Calculated properties

α-cristobalite SiO2(101) surface with 4.9 single silanol groups per nm², band of the torsion of OH bonded to B (one mode per cell) at the reacting site before the step B-O-H* + HfCl4 → B-O-HfCl3* + HCl (earlier: BCl3 binds at O-H and loses Cl as HCl, then H2O replaces the grafted group's Cl with OH, releasing HCl (twice)), 1.6 nm² surface cell | GGA-PBEsol (remark: such values missed their lab check in r2SCAN+rVV10) | harmonic frequency: 489 cm⁻¹